First-principles data

Si(111) with one F on each top Si atom, etch step (*Si)3SiF + H(g) → (*Si)2SiHF + *Si• (H• breaking the Si-Si back bond), surface area of 1.15 nm² per cell / rev-vdW-DF2//r²SCAN+rVV10 (remark: r2SCAN+rVV10 missed its lab check on barriers; semilocal DFT tends to lower or remove radicals' barriers; the saddle may be that of another motion) / activation barrier relative to the adsorbed state 0.02 eV / energy of the transition state relative to the isolated reactants -0.03 eV / overall barrier height, max(Ej − Ei) for state j after state i 0.02 eV
methylated amorphous SiO2 with 2.8 × 10¹⁴ Si-CH3/cm² and 1.4 × 10¹⁴ OH/cm² (SiOCH model), reaction O-H* + TaCl5 → O-TaCl4* + HCl, A = 1.45 nm² per cell / rev-vdW-DF2//r²SCAN+rVV10 (remark: r2SCAN+rVV10 missed its lab check on barriers; one patch of a glass that a learned potential made; the slab may have a lower form) / activation energy from the adsorbed state 0.57 eV / apparent barrier (transition state vs. separated reactants) -0.24 eV
clean Si(001)-2×1 with its top two layers of Ge, reaction SiH2Cl2(g) → SiHCl2* + H* (dissociative adsorption) at the two atoms of one dimer (bare Ge and bare Ge), A = 2.36 nm² per surface cell / r²SCAN+rVV10 (remark: this method missed its lab check on barriers) / activation barrier relative to the adsorbed state 0.61 eV / apparent activation energy (TS relative to the separated reactants) 0.14 eV / ΔE‡_rev 1.82 eV / overall kinetic barrier (largest cumulative energy climb between any state and a later one) 0.61 eV
amorphous Si3N4 with 4.3 NH2 and 4.3 NH per nm², reaction [CHO2]* + Ru(EtCp)2 → EtCp* + [CHO2]Ru(EtCp) (Ru(EtCp)2 = bis(ethylcyclopentadienyl)ruthenium) at a full inhibitor layer of HCOOH (bound by HCOOH + NH2* → CHO2* + NH3; 4.3 per nm²), less one molecule per cell,, 1.16 nm² cell / r²SCAN+rVV10 (remark: not checked against measurements; a higher saddle may lie on the way; crowded by its periodic images; from a constrained structure, not a true saddle; its edge-sharing tetrahedra may be unusually reactive; one patch of a glass that a learned potential made; the slab has a lower form) / activation energy from the adsorbed state 4.28 eV